DFT results

Compound & System & Functional & Remark & (+2/+1) charge transition level above the VBM of monoclinic HfO2 [eV] \\
\hline
O vacancy near the monoclinic-HfO2(001)/amorphous-SiO2 interface & at a depth of 0.8 Å in monoclinic HfO2 from interface 2 & r2SCAN & one site in one model; a lower state of another sort isn't counted; the same calculation in HSE06 missed its lab check & 2.85 \\